| crystal | symmetry | system | functional | remark | result |
|---|---|---|---|---|---|
| Heusler YAu2In (110) surface | - | film thickness 7.3 Å | r2SCAN meta-GGA | - | avg. NN distance r_NN 2.972 angstrom; film thickness t from the outermost nuclear positions 5.114 angstrom; minimum distance between any two atoms 2.953 angstrom |
| MgGa | P-6m2 | (11-20) surface, 7.9 Å film | r2SCAN meta-GGA | - | avg. NN distance r_NN 2.722 angstrom; film thickness t from the outermost nuclear positions 5.993 angstrom; minimum distance between any two atoms 2.619 angstrom |
| AgVF6 | C2/m | (100) surface, 11.8 Å film | DFT (PBEsol) | - | avg. NN distance r_NN 1.856 angstrom; film thickness t from the outermost nuclear positions 11.32 angstrom; minimum distance between any two atoms 1.740 angstrom |
| CaCu2Al2 (100) surface | I4/mmm, no. 139 | film thickness 8.3 Å | r2SCAN meta-GGA | - | avg. NN distance r_NN 2.544 angstrom; film thickness t from the outermost nuclear positions 7.208 angstrom; minimum distance between any two atoms 2.391 angstrom |
| strontium hafnate | P4/mbm, no. 127 | - | DFT (PBEsol) | doubtful | avg. NN distance r_NN 2.173 angstrom |
| PtAu2 | P-3m1 | (10-10) surface, 12.2 Å film | r2SCAN meta-GGA | - | avg. NN distance r_NN 2.774 angstrom; minimum distance between any two atoms 2.729 angstrom |
| InSn2Sb | I-42d | (110) surface, 9.3 Å film | DFT (PBEsol) | - | avg. NN distance r_NN 2.828 angstrom; film thickness t from the outermost nuclear positions 7.724 angstrom; minimum distance between any two atoms 2.790 angstrom |
| Ta2Nb (10-10) surface | P-3m1, no. 164 | film thickness 8.0 Å | r2SCAN meta-GGA | - | avg. NN distance r_NN 2.723 angstrom; film thickness t from the outermost nuclear positions 6.385 angstrom; minimum distance between any two atoms 2.684 angstrom |
| AgTl3Te2 | P21/c | (100) surface, 9.9 Å film | DFT (PBEsol) | - | avg. NN distance r_NN 2.960 angstrom; film thickness t from the outermost nuclear positions 7.315 angstrom; minimum distance between any two atoms 2.762 angstrom |
| IrGa2O6 | - | (010) film, roughly 10 angstroms thick, using the ordered phase's crystallographic axes, outermost oxygen atoms replaced by sulfur | DFT (PBEsol) | - | avg. NN distance r_NN 1.972 angstrom; thickness excluding van der Waals radii 10.72 angstrom; minimum distance d_min from a substitution site to any atom in the rest of the slab 2.284 angstrom |
| Ir3Ge (101) surface | I4/mcm, no. 140 | film thickness 4.4 Å | r2SCAN meta-GGA | - | avg. NN distance r_NN 2.494 angstrom; film thickness t from the outermost nuclear positions 2.888 angstrom; minimum distance between any two atoms 2.481 angstrom |
| Ir2Rh3 (010) surface | P2_1/m, no. 11 | film thickness 7.6 Å | r2SCAN meta-GGA | - | avg. NN distance r_NN 2.614 angstrom; film thickness t from the outermost nuclear positions 5.650 angstrom; minimum distance between any two atoms 2.588 angstrom |
| HfNi7As2 (100) surface | I4/mmm, no. 139 | film thickness 7.4 Å | r2SCAN meta-GGA | - | avg. NN distance r_NN 2.346 angstrom; film thickness t from the outermost nuclear positions 6.100 angstrom; minimum distance between any two atoms 2.260 angstrom |
| YFeIrSi2 (100) surface | I-4m2, no. 119 | film thickness 4.0 Å | r2SCAN meta-GGA | - | avg. NN distance r_NN 2.454 angstrom; film thickness t from the outermost nuclear positions 3.344 angstrom; minimum distance between any two atoms 2.350 angstrom |
| Ni5AsTe2 | I4/mmm | sheet, 2 layers | r2SCAN+D3(BJ) | - | avg. NN distance r_NN 2.463 angstrom; thickness excluding van der Waals radii 15.92 angstrom; average spacing between adjacent layers 9.354 angstrom |
| L12 Fe3Ge (111) surface | - | film thickness 4.2 Å | DFT (PBEsol) | - | avg. NN distance r_NN 2.449 angstrom; film thickness t from the outermost nuclear positions 2.531 angstrom; minimum distance between any two atoms 2.411 angstrom |
| InAuSb2 (11-20) surface | P3m1, no. 156 | film thickness 8.6 Å | r2SCAN meta-GGA | - | avg. NN distance r_NN 2.686 angstrom; film thickness t from the outermost nuclear positions 7.851 angstrom; minimum distance between any two atoms 2.623 angstrom |
| MgRuIrSn (110) surface | F-43m, no. 216 | film thickness 6.7 Å | r2SCAN meta-GGA | - | avg. NN distance r_NN 2.661 angstrom; film thickness t from the outermost nuclear positions 4.670 angstrom; minimum distance between any two atoms 2.582 angstrom |
| copper(II) hexafluorozirconate (001) surface | C2/m, no. 12 | film thickness 12.4 Å | r2SCAN meta-GGA | - | avg. NN distance r_NN 1.928 angstrom; film thickness t from the outermost nuclear positions 12.10 angstrom; minimum distance between any two atoms 1.896 angstrom |
| Ta4Ru (100) surface | I4/m, no. 87 | film thickness 3.6 Å | r2SCAN meta-GGA | - | avg. NN distance r_NN 2.650 angstrom; film thickness t from the outermost nuclear positions 2.237 angstrom; minimum distance between any two atoms 2.605 angstrom |
| IrNiCu2 (110) surface | P4mm, no. 99 | film thickness 3.7 Å | r2SCAN meta-GGA | - | avg. NN distance r_NN 2.433 angstrom; film thickness t from the outermost nuclear positions 1.798 angstrom; minimum distance between any two atoms 2.424 angstrom |
| SrAuSbSe3 (010) surface | P2_1/m, no. 11 | film thickness 4.0 Å | DFT (PBEsol) | - | avg. NN distance r_NN 2.586 angstrom; film thickness t from the outermost nuclear positions 3.703 angstrom; minimum distance between any two atoms 2.446 angstrom |
| W2Mo9 (100) surface | C2/m, no. 12 | film thickness 9.6 Å | r2SCAN meta-GGA | - | avg. NN distance r_NN 2.653 angstrom; film thickness t from the outermost nuclear positions 8.820 angstrom; minimum distance between any two atoms 2.535 angstrom |
| Co2PdNi5 (11-20) surface | R3m, no. 160 | film thickness 6.3 Å | DFT (PBEsol) | - | avg. NN distance r_NN 2.365 angstrom; film thickness t from the outermost nuclear positions 5.572 angstrom; minimum distance between any two atoms 2.316 angstrom |
| MgCuAs (11-20) surface | P3m1, no. 156 | film thickness 8.2 Å | r2SCAN meta-GGA | - | avg. NN distance r_NN 2.494 angstrom; film thickness t from the outermost nuclear positions 6.599 angstrom; minimum distance between any two atoms 2.403 angstrom |
| LaYInGa (110) surface | F-43m, no. 216 | film thickness 7.9 Å | r2SCAN meta-GGA | - | avg. NN distance r_NN 3.191 angstrom; film thickness t from the outermost nuclear positions 6.012 angstrom; minimum distance between any two atoms 3.125 angstrom |
| alumina (001) surface | C2/c, no. 15 | film thickness 11.6 Å | HSE06 hybrid DFT | - | avg. NN distance r_NN 1.747 angstrom; film thickness t from the outermost nuclear positions 10.56 angstrom; minimum distance between any two atoms 1.644 angstrom |
| WRh | P4/mmm | (110) surface, 9.7 Å film | r2SCAN meta-GGA | - | avg. NN distance r_NN 2.658 angstrom; film thickness t from the outermost nuclear positions 7.614 angstrom; minimum distance between any two atoms 2.612 angstrom |
| HfTe | - | (11-20) film, ~7 Å thick, outermost Te replaced by Se | DFT (PBEsol) | - | avg. NN distance r_NN 2.738 angstrom; thickness excluding van der Waals radii 5.565 angstrom; minimum distance d_min from a substitution site to any atom in the rest of the slab 2.663 angstrom |
| VPd | Pnma | (100) surface, 13.8 Å film | r2SCAN meta-GGA | - | avg. NN distance r_NN 2.645 angstrom; film thickness t from the outermost nuclear positions 12.56 angstrom; minimum distance between any two atoms 2.615 angstrom |
| Sc6Zr2Ag | P-62m | (10-10) surface, 21.8 Å film | r2SCAN meta-GGA | - | avg. NN distance r_NN 2.979 angstrom; film thickness t from the outermost nuclear positions 20.26 angstrom; minimum distance between any two atoms 2.746 angstrom |
| NbRh2Zn (100) surface | I4/mmm, no. 139 | film thickness 4.0 Å | r2SCAN meta-GGA | - | avg. NN distance r_NN 2.600 angstrom; film thickness t from the outermost nuclear positions 2.468 angstrom; minimum distance between any two atoms 2.556 angstrom |